| Crystal | Symmetry | Method | Result | measured |
|---|---|---|---|---|
| CuHgTeI | #33 | r2SCAN meta-GGA | density 6.79 g/cc; energy relative to competing phases 24 meV per atom; cohesive energy per atom 2.19 eV atom⁻¹ | - |
| TaCo3 | #166 | r2SCAN meta-GGA | density 12.54 g/cc; energy relative to competing phases 21 meV per atom; cohesive energy per atom 5.62 eV atom⁻¹; Fermi-level density of states 0.75 per eV per atom | TaCo3 (α, Cu3Au type, Pm-3m): density = 12.25 g/cm³ (X-ray density, metastable phase, X-ray diffraction) |
| Th6Sn2As | #189 | r2SCAN meta-GGA | density 10.36 g/cc; energy relative to competing phases 140 meV per atom; cohesive energy per atom 5.56 eV atom⁻¹; Fermi-level density of states 1.03 per eV per atom | - |
| CuMnVO4 | #63 | r2SCAN+U | density 4.76 g/cc; energy relative to competing phases 9 meV per atom | - |